Simulation summary

According to PBEsol at r2SCAN's lattice, the (Si_Hf–C_O) defect complex in ferroelectric orthorhombic HfO2 (charge +2, at a 4-fold site of O, C1 symmetry, local vibrational mode: the 2nd highest of 3) (remark: its lab check passed, but had no case like this; the structure may be metastable in r2SCAN) has a harmonic mode frequency ω (96-site supercell, Brillouin zone sampled at one point) of 874 cm⁻¹. At the PBEsol level, the band of the symmetric Ru-C stretch of CH bonded to two C and Ru (one mode per cell) at the reacting site after the step RuCp2 → C10H9Ru* + H* (RuCp2 dissociates at a C-H bond of a ring) on adsorbate-free Ru(0001) (1.0 nm² cell) (remark: such values missed their lab check in r2SCAN+rVV10; the product may have lower forms) shows a harmonic vibrational wavenumber ν̃ of 350 cm⁻¹.